{"compound": "CrMo2W", "space_group": "P4/mmm", "method": "r²SCAN", "formation energy per atom [eV/atom]": 0.12}
{"compound": "AlPd3PtNi3", "space_group": "C2/c", "method": "HSEsol", "remark": "doubtful: it includes the strain energy of another functional's geometry", "formation energy referenced to the I4/mmm phases of Pt4Pd3Al and Ni4Pd3Al [meV per atom]": -69.51}
{"compound": "PtBa4O6", "space_group": "R-3c", "method": "HSE06", "a [Å]": 10.23, "unit cell dimension c [Å]": 12.65, "experiment": "a = 10.21, c = 12.617 Å (K4CdCl6 type)"}
{"compound": "Ti2Co", "system": "(001) film, about 10 Å thick ({100} on the underlying cubic axes), with V for the outermost Ti", "method": "HSE12s", "calculated band gap [eV]": 0.00}